ScRhAu (space group P63/mmc)
functional: r2SCAN
states at the Fermi level: 0.49 per eV per atom

IrZn2Al (space group I4/mmm)
functional: r2SCAN
states at the Fermi level: 0.22 per eV per atom

VMnB3 (space group Cmcm)
functional: r2SCAN
states at the Fermi level: 0.33 per eV per atom

La6RuIr2 (space group P21/c)
functional: r2SCAN
states at the Fermi level: 0.85 per eV per atom

Y3Zn9Al2 (space group Immm)
functional: r2SCAN
states at the Fermi level: 0.38 per eV per atom

Y2Co14B (space group P4_2/mnm)
functional: r2SCAN
states at the Fermi level: 0.84 per eV per atom

CaAu2Si2 (space group I4/mmm)
functional: r2SCAN
states at the Fermi level: 0.26 per eV per atom

Au2Zn (space group Cmcm)
functional: r2SCAN
states at the Fermi level: 0.23 per eV per atom

Pr2Bi (space group I4/mmm)
functional: r2SCAN+rVV10
states at the Fermi level: 0.80 per eV per atom

Ta2NiRu5B2 (space group P4/mbm)
functional: r2SCAN
states at the Fermi level: 0.44 per eV per atom

InRhIrO6 (space group P-31c)
functional: r2SCAN
states at the Fermi level: 0.21 per eV per atom

AgTiS2 (space group P6_3/mmc)
functional: r2SCAN
states at the Fermi level: 0.42 per eV per atom

La3AuTe2 (space group C2/m)
functional: r2SCAN+rVV10
states at the Fermi level: 0.89 per eV per atom

LaYSc2 (space group Cmmm)
functional: r2SCAN
states at the Fermi level: 1.28 per eV per atom

Sc4AuSiN (space group Cmcm)
functional: r2SCAN
states at the Fermi level: 0.43 per eV per atom

Nb2W3Mo6 (space group C2/m)
functional: r2SCAN
states at the Fermi level: 0.48 per eV per atom

Pd2Pt8Sb (space group C2/m)
functional: r2SCAN
states at the Fermi level: 1.18 per eV per atom

YPdPt2Ga2 (space group P-3m1)
functional: r2SCAN
states at the Fermi level: 0.37 per eV per atom

CaBi2TaO8 (space group Cmmm)
functional: r2SCAN
states at the Fermi level: 0.15 per eV per atom

Mg2Pd5Pt5 (space group C2/m)
functional: r2SCAN
states at the Fermi level: 0.97 per eV per atom

Ca2Pt3AuAl4 (space group P-4m2)
functional: r2SCAN
states at the Fermi level: 0.48 per eV per atom

SrScAu2 (space group Fm-3m)
functional: r2SCAN
states at the Fermi level: 0.81 per eV per atom

ScCuAl (space group P-62m)
functional: r2SCAN
states at the Fermi level: 0.37 per eV per atom

Sr2ScRh4As3 (space group P-4m2)
functional: r2SCAN
states at the Fermi level: 0.39 per eV per atom